Computed values

Task: estimate the r²SCAN result for GaInCu2Pd4 (I4/mmm, No. 139).
Answer: density 10.49 g/cm^3, mean nearest-neighbour distance 2.700 Å, lattice constant a 5.696 Å, c lattice constant 7.197 Å and mean Pd-site bond distance (CN = 12) 2.750 Å